PbSi2Ge3 in Cm was studied in PET-OMAD-S (machine-learned potential), where its bulk modulus B equals 60 GPa.